First-principles data

Si-Si bond cleavage in Si(SiH3)2(OH)-SiH3 (a cluster model of silicon) by OH⁻ in aqueous solution, no further explicit waters, etchant at 1 mol/L, associative path
functional: LC-ωPBE-D3(BJ)/SMD//B3LYP-D4
remark: this method missed its lab check; with so few waters the barrier may be far off
Gibbs energy of activation at 25 °C taken as the largest increase from the reactants or any preceding minimum: 62.3 kJ/mol
log10 of the per-bond transition state theory rate in s⁻¹ at 25 °C in 1 M etchant: 1.9

a-GaZnO (Ga:Zn = 1:5), Zn atom (bonded to 4 O; 3.91 Å from the defect) at an O vacancy holding two H (charge +2; as one H on metal and a hydroxyl; the missing O was bonded to 4 Zn; nearest metals Zn at 1.9 Å, Zn at 1.9 Å, Zn at 2.3 Å, Zn at 2.9 Å and Zn at 3.1 Å)
functional: LAK on r²SCAN geometries
remark: such values missed their lab check; a learned potential made the glass
⁶⁷Zn quadrupolar coupling constant C_Q: -27.8 MHz

rearranged configuration of clean monoclinic ZrO2(001) after F-for-O substitution (5.6 O nm⁻², 2 F per O), 1.07 nm² cell
functional: HSE06//r²SCAN+rVV10
E_vac(modified) − E_vac(unmodified), each relative to the potential deep in the slab: 0.84 eV

amorphous 1:3:6 indium-gallium-zinc oxide, O atom (bonded to 2 Ga and 1 Zn; 3.23 Å from the defect) at an O vacancy (charge +2; the missing O was bonded to 2 Ga and 2 Zn; nearest metals Zn at 2.1 Å, Ga at 2.5 Å, Zn at 2.5 Å, Ga at 3.3 Å and Ga at 3.3 Å)
functional: r²SCAN
remark: such values missed their lab check; a learned potential made the glass; includes a lasting rearrangement of the glass
¹⁷O quadrupolar coupling constant C_Q: 5.88 MHz
quadrupolar asymmetry parameter ηQ: 0.54

gas-phase dissociative electron attachment e⁻ + MnCp(CO)2(PF3) → Mn(CO)2(PF3) + Cp⁻
functional: r²SCAN-D4//ωB97X-D3(BJ)
remark: not checked against measurements; the double hybrid and the other functionals disagree
thermochemical onset at 0 K: 3.21 eV

cubic indium oxide, N-Zn pair (N_O–Zn_In), in its lowest form at each charge
functional: HSE06
remark: the supercell may bias an open shell's anisotropy; not checked against measurements
hydrostatic strain-induced shift in formation energy for charge state q = +3 at ΔV/V = -1.5%, with EF at the valence band maximum: 174 meV
hydrostatic strain-induced shift in formation energy for charge state q = +3 at ΔV/V = +1.5%, with EF at the valence band maximum: -184 meV
formation energy relative to the unstrained crystal at -2% biaxial strain in the (001) plane, most stable orientation, defect charge +3, Fermi energy at the valence band edge: 152 meV
formation energy relative to the unstrained crystal at +2% biaxial strain in the (001) plane, most stable orientation, defect charge +3, Fermi energy at the valence band edge: -285 meV
strain-induced shift in formation energy for the lowest-energy defect orientation, uniaxial stress along [110], -1% strain, q = +3, EF = E_VBM: 1 meV
strain-induced shift in formation energy for the lowest-energy defect orientation, uniaxial stress along [110], +1% strain, q = +3, EF = E_VBM: -76 meV

aqueous cleavage of the Ge-Ge bond of GeH2-Ge on an edge of a ten-atom cage cut from germanium and capped with H, as on a (100) face (a cluster model of germanium) by HF, 3 further explicit waters, etchant at 1 mol/L, an alternative to the lowest path found, direct path with no adduct
functional: ωB97M-V/SMD//B3LYP-D4
remark: this method missed its lab check; ωB97M-V's barriers for Ge and SiGe are far above those from measured etch rates
Gibbs energy of activation at 25 °C taken as the largest increase from the reactants or any preceding minimum: 166.4 kJ/mol

hydroxyl-bearing (111) face of Y2O3 (bixbyite structure) with 3.1 OH per nm² in bridging sites, band of the antisymmetric Si-C stretch of CH3 bonded to Si (mixed with the rock of CH3 bonded to Si; 2 modes per cell) at the reacting site after the step O-H* + SiMe3(NMe2) → O-SiMe3* + HNMe2, 1.9 nm² cell
functional: r²SCAN+rVV10
remark: such values missed their lab check in r2SCAN+rVV10; the product may have lower forms
intensity-weighted band center in the harmonic approximation: 668 1/cm
harmonic wavenumber after deuteration (H → D): 546 1/cm

SiGe (space group F-43m) doped with 7.3×10²⁰ cm⁻³ Zn occupying 3.12% of the Si sublattice, ordered alloy, periodic array of neutral dopants, at the undoped r2SCAN lattice, no spin-orbit coupling
functional: LAK on r²SCAN geometries
remark: not checked against measurements; the band is ill-defined at some k-points; the Fermi level is uncertain
energy difference between the valence band edge and the Fermi level (Ev − EF): 0.371 eV
distance of the Fermi level below the bottom of the conduction band: 1.276 eV

HfZrO4 in Pc, La on Hf's site next to Ta on Hf's site, polar orthorhombic phase, Hf and Zr in alternate (001) planes, charge 0, atom: Ta with 7 O at 1.88 to 2.24 Å, part of the defect
functional: r²SCAN ΔSCF
remark: such values missed their lab check, which had only other elements; the frozen core may make Ta's shifts 10 to 20% too large
Ta 4f core-level binding energy shift relative to substitutional Ta on the Hf site in charge state +1: -0.25 eV
initial-state contribution to the Ta 4f core-level shift relative to substitutional Ta on the Hf site in charge state +1: -0.27 eV
final-state screening term in ΔEB(Ta 4f) relative to Ta_Hf(q = +1): 0.02 eV

divanadium nitride (V2N) in P-31m, oxygen trapped by the vanadium vacancy, O next to 5 V and 2 N
functional: r²SCAN
remark: not checked against measurements
Eb of interstitial O to the vacancy (no ZPE, Eb > 0 for attraction): 1.06 eV
ZPE-corrected binding energy of interstitial oxygen to the vacancy (positive for attraction): 1.06 eV

α-alumina in R-3c, C-La pair (C_Al–La_Al), charge 0, spin 1/2, about C1 symmetry, nucleus: O with 1 C at 1.42 Å and 3 Al at 1.90 to 2.11 Å, 1.42 Å from the atom with the most spin
functional: HSE06
Np↑ − Np↓ in the atom's PAW sphere: 0.034 electrons

hexagonal lanthanum oxide, Y-O pair (Y_La–O_i), charge 0, on the O site with 6 La at 2.73 Å, atom: Y with 7 O at 2.21 to 3.06 Å, part of the defect
functional: r²SCAN
ground-state Bader charge of Y: 2.19 e

the gas-phase dissociative ionization e⁻ + MgCl(NiPr2) → MgCl⁺ + NiPr2 + 2 e⁻
functional: ωB97M-V//ωB97X-D3(BJ)
remark: not checked against measurements
thermochemical onset at 0 K: 10.75 eV

Ni/1T-PtSe2 monolayer (single adatom)
functional: transition-state theory on rev-vdW-DF2 with r²SCAN+rVV10's prefactor
remark: the same calculation in r2SCAN+rVV10 missed its lab check on barriers
rate constant k_hop(25 °C) per path, easiest direction: 4.8e+06 s⁻¹
rate constant k_hop(100 °C) per path, easiest direction: 7.8e+07 s⁻¹
rate constant k_hop(250 °C) per path, easiest direction: 1.9e+09 s⁻¹
rate constant k_hop(400 °C) per path, easiest direction: 1.1e+10 s⁻¹

gaseous Ru(allyl), name: (allyl)ruthenium
functional: binary-encounter-Bethe (BEB) theory on G0W0 levels//ωB97X-D3(BJ)
remark: not checked against measurements
electron-impact ionization rate constant (Maxwellian EEDF, Te = 2 eV): 2e-15 m³/s
electron-impact ionization rate constant (Maxwellian EEDF, Te = 3 eV): 9.9e-15 m³/s
electron-impact ionization rate constant (Maxwellian EEDF, Te = 5 eV): 4.3e-14 m³/s
electron-impact ionization rate constant (Maxwellian EEDF, Te = 10 eV): 1.6e-13 m³/s

a-InZnO (In:Zn = 2:1), In atom (bonded to 4 O at 2.06 to 2.15 Å), defect-free, quenched sample 4
functional: r²SCAN
remark: such values missed their lab check, which had only other elements; a learned potential made the glass
QCC C_Q for In-115: 193 MHz
quadrupolar asymmetry parameter ηQ: 0.21

orthorhombic (Pca2_1) Hf0.5Zr0.5O2(001) ferroelectric capacitor with Ta-terminated TaN(111) electrodes at zero bias, 8 cation planes thick, ordered alloy, rock-salt TaN strained to fit the film, abrupt single-domain model, polarization counted from cubic fluorite, with 1/2 O removed and 1/2 N added for each outermost cation at its top interface, polarized toward the top interface, at the interface that the polarization points toward
functional: r²SCAN+rVV10
remark: not checked against measurements; an electrode reconstructed; the film reconstructed here
density of atomic contacts across the interface between film-side O and electrode-side Ta: 11.4 per nm²
smallest interatomic separation between film-side O and electrode-side Ta: 2.08 angstrom
⟨d⟩ of O(film)–Ta(electrode) contacts: 2.15 angstrom
density of atomic contacts across the interface between film-side N and electrode-side Ta: 11.4 per nm²
smallest interatomic separation between film-side N and electrode-side Ta: 2.12 angstrom
⟨d⟩ of N(film)–Ta(electrode) contacts: 2.21 angstrom

bare TiN(100), ordered monolayer of the alcohol C10H5F17O (R-OH → RO* + ½ H2, R = 1H,1H,2H,2H-perfluorodecyl), 2.8 molecules per nm², 1 per cell
functional: rev-vdW-DF2
number of gauche torsions along the tails, Ng: 0 per cell
mean molecule–substrate bond count: 1 per molecule
length of the bond between the molecule's oxygen atom and the surface titanium atom: 1.86 angstrom

β-Si3N4(0001) with 6.0 NH2 and 6.0 NH per nm², after adding 5.3 HCl per nm², one impact of a neutral 25 eV Ar atom, incident along the normal, on a line that passes 1.56 Å from Cl 2.5 Å above the top and 0.60 Å from H 0.7 Å above the top, slab at 0 K
functional: r²SCAN molecular dynamics
remark: not checked against measurements; a longer run might end differently; one trajectory, not a mean
post-relaxation number of broken bonds between the remaining slab atoms: 0.00
number of new bonds in the slab between the atoms that remain, after relaxing: 0.00

hexagonal germanium dioxide, Hf-N pair (Hf_Ge–N_O), in its lowest form at each charge
functional: DD-r²SCAN
remark: not checked against measurements
relaxation volume in charge state +1 with the Fermi level at the valence band maximum: 12.6 Å³
defect relaxation volume in charge state +1 at EF = E_CBM: 20.2 Å³

adsorbed Al(C2H5)3 splitting into adsorbed Al(C2H5)2 and C2H5 on Al/Ni-terminated NiAl(110) predosed with 1.2 iPr-dad per nm², 1.64 nm² cell, iPr-dad: 1,4-diisopropyl-1,4-diazabutadiene
functional: harmonic transition-state theory on rev-vdW-DF2
remark: this method missed its lab check on clean surfaces' barriers; no saddle, and the path may rise further; may be too fast, as any rise to the separated fragments isn't counted
log10 of the rate constant of the forward reaction in s⁻¹ at 200 °C: 12.2
log10 of the rate constant of the forward reaction in s⁻¹ at 300 °C: 12.4
log10 of the rate constant of the forward reaction in s⁻¹ at 400 °C: 12.6
log10(sr) at 300 °C, with sr the reactive sticking coefficient without blocking by the layer: 0.0

single Al adatom on monolayer h-BN under 3% of biaxial tension
functional: PBEsol
remark: the same calculation in r2SCAN+rVV10 missed its lab check on metal adatoms
adatom adsorption energy, E_ads = E(slab+atom) − E(slab) − E(atom): -0.474 eV

AuAl2 in Fm-3m, free-standing 1.04 nm thick (111) film, 9 atomic layers, both faces Al-terminated and cut 0.87 Å above the next Au layer, 300 K, current along [10-1]
functional: PBEsol on rescaled r²SCAN geometries
remark: not checked against measurements
G_ball/W: 9.51 G₀/nm
ballistic conductance per unit cross-sectional area: 0.709 ×10¹⁵ S/m²
bulk-normalized ballistic conductance per area: 0.988
conductivity relative to bulk at the same constant relaxation time: 0.654

clean Al(111), reaction WCl5 → WCl4* + Cl* (dissociative adsorption), 1.10 nm² cell
functional: transition-state theory on RPBE//r²SCAN+rVV10
remark: r2SCAN+rVV10 missed its lab check on barriers
base-10 logarithm of the rate constant (s⁻¹) at 100 °C, with the adsorbed state as the initial state: 11.8
base-10 logarithm of the rate constant (s⁻¹) at 200 °C, with the adsorbed state as the initial state: 12.1

Si0.5Ge0.5(100)-(2×1) with one H per dimer atom plus 0.8 additional O per nm², recoil ejection of SiHO from the surface, kick along the outward normal to the group SiHO as a whole with ligands that it shared with its neighbours, which has 1 Si-Si, 1 Si-Ge and 1 O-Si bonds to the surface and whose Si lies 1.38 Å below the highest atom, 1.22 nm² cell at 0 K, one trajectory after a recoil of 10.59 eV
functional: r²SCAN molecular dynamics
force pulling the SiHO fragment back toward the surface at 90.25 fs: 0.89 eV/Å
force pulling the SiHO fragment back toward the surface at 112.59 fs: 0.45 eV/Å
force pulling the SiHO fragment back toward the surface at 136.32 fs: 0.24 eV/Å

the aqueous conversion of [Ce(C6H4O2)2(OH)(H2O)]²⁻ (roughly trigonal prismatic, doublet, ligand bound by 4 phenolic O) to [Ce(C6H4O2)2(OH)(H2O)2]²⁻ (octahedral, doublet, ligand bound by 3 phenolic O), balanced by liquid water; ligand, in any protonation state: catecholate
functional: PBE0-D3(BJ)/SMD//B3LYP-D4 with no outer waters
remark: not checked against measurements
Gibbs energy change under standard-state conditions at 25 °C: 13.5 kJ/mol

niobium trialuminide (NbAl3) in I4/mmm, substitutional Mg on the Al site (Mg_Al), the lowest of the inequivalent sites
functional: optB86b-vdW on r²SCAN geometries
remark: not checked against measurements
solution energy of Mg relative to bulk Mg and bulk Al: 0.81 eV

reactant complex of the gas-phase oxygen transfer NbHCp2 + N2O → NbH(O)Cp2 + N2, triplet
functional: ωB97X-D3(BJ)
distance between the N and O atoms whose bond is broken in the reaction: 1.38 angstrom
Mayer bond order (MBO) of the N–O bond cleaved during the reaction: 0.95
Nb–O distance (bond formed in the reaction): 2.09 angstrom
Nb-O MBO (bond formed on reaction): 0.64

clean Cu(110), ordered monolayer of the phosphonic acid C6H7O3P (R-PO(OH)2 → RPO3H* + ½ H2, R = phenyl), 3.19 molecules per nm², 2 per cell
functional: r²SCAN+rVV10 on rev-vdW-DF2 geometries
remark: not checked against measurements; a thicker slab binds a little more weakly
grafting energy per molecule from the vapour onto the ungrafted surface (favourable when negative): -2.50 eV

rutile tin dioxide in P4_2/mnm, substitutional Ca on the Sn site (Ca_Sn), net spin 2 μB at charge 0 and 1 μB at charge -1
functional: DD-r²SCAN
trap level Et − Ev (0/1−): 1.56 eV
trap depth Ec − Et (0/1−): 2.43 eV

homogeneous gas-phase protolytic reaction between GeH2(OCH3)2 and CH3OH producing GeH(OCH3)3 and H2
functional: ωB97X-D3(BJ)
r(Ge–H) of the reacting bond in the first reactant: 1.53 angstrom
Mayer bond order of the first reactant's reacting germanium–hydrogen bond: 0.94
Ge partial charge in the first reactant (Hirshfeld scheme): 0.48 e
length of the hydrogen–oxygen bond that reacts in the second reactant: 0.96 angstrom
second-reactant Mayer bond order for the H–O bond that undergoes reaction: 0.98